First-principles data

vdW-DF run on HfSnO₄ [R3̄m, no. 166] (remark: doubtful: it includes the strain energy of another functional's geometry) finished: formation energy = -2.5 eV/atom
MACE-MPA-0 (machine-learned potential) run on Zn3SSe2 [Cmcm] finished: formation energy = -0.5 eV/atom
vdW-DF-C09 run on Ga₈P₅As₂Sb [R3m, no. 160] finished: formation energy = -0.3 eV/atom
PET-OMat-S (machine-learned potential) run on CSn3 [P-4m2] finished: formation energy = 0.6 eV/atom
PBEsol run on CaPdCdGa₂ [P4/nmm, no. 129] finished: formation energy = -0.5 eV/atom
PBE run on Mg₂PbBiBr₃ [P4/mmm, no. 123] finished: formation energy = -0.8 eV/atom
PBE run on Ag₂TlSe₂ [I4/mmm, no. 139] (remark: doubtful: it includes the strain energy of another functional's geometry) finished: formation energy = -0.1 eV/atom
PBEsol run on AlIn₂P₂As [I4̄m2, no. 119] finished: formation energy = -0.3 eV/atom
PBEsol run on TiRe3S4Te4 [R3m] finished: formation energy = -0.5 eV/atom
rev-vdW-DF2 run on Pb₂SeCTe₅ [P3m1, no. 156] finished: formation energy = 0.4 eV/atom
rSCAN run on SnSi₇ [Cm, no. 8] (remark: doubtful: it includes the strain energy of another functional's geometry) finished: formation energy = 0.1 eV/atom
MACE-MPA-0 (machine-learned potential) run on Heusler LiAg2Sn [Fm-3m] finished: formation energy = -0.2 eV/atom
PBEsol run on Y₂C₃ [I4̄3d, no. 220] finished: formation energy = -0.3 eV/atom
r²SCAN run on TaNbVN₃ [P6̄m2, no. 187], P6̄m2 atomic arrangement with 14% mixed pairs finished: formation energy = -1.3 eV/atom
PBEsol run on WHfS4 [I-4] finished: formation energy = -0.7 eV/atom
PBEsol run on Pb2CGe [P3m1] finished: formation energy = 1.0 eV/atom
LDA run on KAs₄O₆I [P6/mmm, no. 191] (remark: doubtful: it includes the strain energy of another functional's geometry) finished: formation energy = -1.4 eV/atom
PET-MAD-S 1.6 (machine-learned potential) run on Ge₂SnSe₂Te [Imm2, no. 44] finished: formation energy = -0.2 eV/atom
RPBE run on Ni₄TiSiO₈ [F4̄3m, no. 216] (remark: doubtful: it includes the strain energy of another functional's geometry) finished: formation energy = -1.5 eV/atom
rev-vdW-DF2 run on GaBP₂ [P6̄m2, no. 187] finished: formation energy = 0.5 eV/atom
PBE+D3(BJ) run on Ge₄SSe₇ [Pm, no. 6] finished: formation energy = -0.2 eV/atom
PBEsol run on ThB2C [R-3m] finished: formation energy = -0.6 eV/atom
MACE-MPA-0 (machine-learned potential) run on Ga₂PN [P4̄m2, no. 115] finished: formation energy = -0.2 eV/atom
SevenNet-0 (machine-learned potential) run on Zr₃Nb₂N₅ [R3̄m, no. 166] finished: formation energy = -1.4 eV/atom